Crystal & Case & Functional & Remark & Result \\
\hline
rutile modification of TiO2 & (101) film at 25% of the full misfit strain on MoO2, space group P1 & PBEsol & not checked against measurements; its symmetry isn't settled & computed band gap 1.91 eV \\
antipolar orthorhombic (Pbca) ZrO2 with La on 3.12% of the cation sites, Gd on 3.12% of the cation sites and compensating vacancies on 1.56% of the O sites & stress-free, one quasi-random Zr30LaGdO63 cell & HSE06 on r2SCAN+rVV10 geometries & not checked against measurements; 4f levels left out & computed band gap (counting any defect levels) 5.05 eV \\
rocksalt-structured GaN with 4.17% of its cation sites taken by Li and 8.33% by Zr & no applied stress, one SQS realization with cell contents Ga42Zr4Li2N48 & HSE06 on r2SCAN+rVV10 geometries & this method missed its lab check & computed band gap (counting any defect levels) 2.34 eV \\
polar orthorhombic ZrO2 (space group 29) with cation-site Mg at 3.12% and compensating O vacancies on 1.56% of the O sublattice & (111) film, +3% biaxial strain, one Zr31MgO63 SQS & LDA & not checked against measurements; the polar phase is strongly distorted & computed band gap (counting any defect levels) 3.75 eV \\
layered hexagonal AlN doped with 16.7 cat% B, held flat & Al40B8N48 SQS supercell, one configuration, coherent with wurtzite (0001) at +3% biaxial strain & HSE06 on r2SCAN+rVV10 geometries & this method missed its lab check & computed band gap (counting any defect levels) 4.55 eV \\
anatase TiO2 with 1 Pb for Ti and 2 interstitial H in 8 formula units & lowest arrangement found, stress-free, space group P2 & r2SCAN+rVV10 & not checked against measurements & computed band gap 2.10 eV \\
polar orthorhombic HfO2 (space group Pca2₁) & on a (001) polar-phase template at -2% epitaxial strain, each phase in its own minimum-energy orientation & HSE06 on r2SCAN+rVV10 geometries & not checked against measurements & computed band gap 6.11 eV \\
polar orthorhombic Hf0.5Zr0.5O2 (space group 29) with cation-site Ca at 3.12% and compensating O vacancies on 1.56% of the O sublattice & film orientation (111), biaxial strain +1%, one Zr16Hf15CaO63 SQS, switching path: uniform, polar ↔ spacer layer swap & HSE06 on r2SCAN+rVV10 geometries & - & computed band gap (at the transition state) 5.47 eV \\